compound & symmetry & method & reflectance (450 nm) [%] & reflectance (550 nm) [%] & reflectance (633 nm) [%] & reflectance (650 nm) [%] \\
\hline
lithium samarium germanide Li₂Sm₂Ge₃ & Cmcm & DFT-r2SCAN & 46 & 49 & 46 & 46 \\
Mg₃Ag₄Zn₂In₂ intermetallic & P-3m1 & DFT-r2SCAN & 76 & 71 & 69 & 68 \\